Calculated properties

We ran DFT-r2SCAN on tetragonal SnNi2Zr2Sb (P-4m2) and found that its formation energy per atom is -0.74 eV per atom.

Experimentally, Ba2SiSe4 (P21/m) has a density of 4.9 g/cm³ (monoclinic, calculated from X-ray cell). We ran r²SCAN+rVV10 on monoclinic Ba2SiSe4 (P2_1/m) and found that its crystal density is 4.89 g/cm^3, its decomposition energy (negative if stable) is -83 meV per atom and its cohesive energy (E_coh) is 4.59 eV per atom.

We ran HSE (33% exact exchange) defect energies in mass action on sodium-doped SnSe with a dopant concentration of 10^19.9 cm⁻³, grown at 700 °C with anion share 1 and a hydrogen partial pressure of 10^−3 bar and found that its log₁₀(p/cm⁻³) is 20.05 and its thermodynamic supersaturation is -0.0579 eV.

Measurements on ThSi (Pnma) find a density of 8.962 g/cm³ (X-ray). When FeB-type ThSi is calculated with DFT-PBE, the crystal density is 8.89 g/cm^3, the decomposition energy (negative if stable) is -52 meV per atom, the cohesive energy (E_coh) is 6.12 eV per atom and the DOS at E_F is 0.66 per eV per atom.

When ZnGaPS (R3m) is calculated with r²SCAN+rVV10, the crystal density is 4.16 g/cm^3, the decomposition energy (negative if stable) is 25 meV per atom and the cohesive energy (E_coh) is 3.55 eV per atom.

We ran DFT-r2SCAN on a tetragonal Ta5Si3(411) slab and found that its work function Φ is 4.13 eV.

When tetragonal AlTlF4 (I4/mcm) is calculated with DFT-r2SCAN, the formation energy per atom is -3.27 eV per atom.

When TaC/HfO2/SiO2 (t_HfO2 = 2.5 nm, t_SiO2 = 0.5 nm, 1 Sc at cap plane, 3 C at O plane, 2 W at contact plane) is calculated with DFT-PBE, the work of separation W_sep is 7.44 J/m^2.

When a tetragonal V2TiC(110) slab (P4/nmm) is calculated with r²SCAN+rVV10, the surface energy γ is 2.59 J/m^2.

Experimentally, MoPbO4 (I41/a) has a formation enthalpy of -1053.1 kJ/mol (tetragonal, 298 K). We ran r²SCAN+rVV10 on scheelite-type MoPbO4 and found that its formation energy per atom is -2.00 eV per atom.

We ran r²SCAN, against HSE06's band edges on beryllium at the aluminum position in rhombohedral AlLaH6 (R-3m) and found that its E_C − E_D is 1.17 eV, its dopant acceptor level above the valence band maximum is 2.19 eV and its min(E_T − E_V, E_C − E_T) for the deepest defect level is 1.17 eV.

We ran DFT-HSE06 on Ce2N2BrCl (P4mm) and found that its calculated electronic band gap is 2.66 eV.